Calculated properties

a 6-atom In cluster on hydroxylated monoclinic HfO2(-111), with 2.3 terminal OH and 2.3 bridging OH per nm², unreacted with the surface
functional: r2SCAN+rVV10
remark: this method missed its lab check; the flat form isn't level
heaped or upright minus flat-lying energy difference: -0.44 eV

(101)-oriented α-cristobalite SiO₂ with a single-silanol surface concentration of 4.9 × 10¹⁴ cm⁻², O atom (in C7H9MgO3; bonded to C and O; one of 2 alike) of the adsorbed product of the step O-Mg(EtCp)* + O3 → O-Mg(EtCpO3)* (earlier: Mg(EtCp)2 binds at O-H and loses EtCp as EtCpH), adsorbed at a surface density of 0.61 × 10¹⁴ per cm²
functional: r2SCAN ΔSCF on r2SCAN+rVV10 geometries
remark: its lab check passed, but had no case like this; the product may have lower forms
O 1s CLS in the initial-state approximation, relative to the substrate peak: 0.52 eV